Compound; Symmetry; System; Method; Net spin moment of the cell [μB]; Largest spin moment on one atom [μB]
BaScAsO5; C2/c; neutral vacant arsenic site, 32 atoms per supercell; r²SCAN; 1; 0.417
perovskite KUO3; -; molybdenum-on-uranium substitution, 1-in-7 replacement; LDA+U; 7; 0.851